{"compound": "Ca2Ni4InSi3", "space_group": "P-4m2", "system": "neutral Si-on-Ni antisite (site 3 of 3), 30-atom cell, from the pure elements", "method": "GGA-PBEsol", "formation energy [eV]": 0.5}